First-principles data

CrIn2N3Y6 (space group C2/m, #12) was studied in DFT-PBEsol, where its average bond length from In to its 12 closest atoms equals 3.351 Å and its average bond length from Cr to its 12 closest atoms equals 3.353 Å.
Al3InZn2Zr2 (space group Fmmm, #69) was studied in DFT (r2SCAN), where its average bond length from In to its 12 closest atoms equals 2.918 Å.